{"formula": "LiICl₂", "sg": "R3̄m", "xc": "DFT (LDA)", "average high-frequency dielectric constant": 3.407, "n_∞ (orientational average)": 1.846}
{"formula": "Mg₃HgS₂Se₂", "sg": "P3m1", "case": "-1% biaxial strain in the (11-20) plane", "xc": "HSE06@PBE", "calculated band-gap energy [eV]": 2.09}
{"formula": "Al₃P₂As", "sg": "P3m1", "xc": "GFN1-xTB (tight binding)", "V/N [Å³ per atom]": 21.5}
{"formula": "TaTiO4", "sg": "Cmmm", "xc": "DFT (LDA)", "V/N [Å³ per atom]": 10.8}
{"formula": "ZnCoO₂", "sg": "P3m1", "case": "spins alternating (0001) planes", "xc": "DFT (PBEsol)", "crystallographic density D_x [g/cc]": 5.624, "⟨d_NN⟩ [angstrom]": 1.952}
{"formula": "yttrium(III) selenide", "sg": "R3̄m", "case": "on the lattice of Bi2Se3", "xc": "PBE+D3(BJ)", "⟨d_NN⟩ [angstrom]": 2.804, "⟨d⟩ from the Y site to its 6 NNs [angstrom]": 2.885}
{"formula": "Mg2CdZn3O6", "sg": "P3m1", "case": "-2.4% biaxial strain in the (11-20) plane", "xc": "DFT (PBEsol)", "unit cell dimension a [angstrom]": 3.013, "lattice parameter c [angstrom]": 14.67, "crystallographic density D_x [g/cc]": 6.382, "⟨d_NN⟩ [angstrom]": 2.090, "shortest bond length from Mg to its first coordination sphere [angstrom]": 2.060, "largest Mg–ligand distance in the first coordination shell [angstrom]": 2.119}
{"formula": "Li₂NaF₃", "sg": "P2/m", "xc": "DFT (LDA)", "calculated band-gap energy [eV]": 7.36}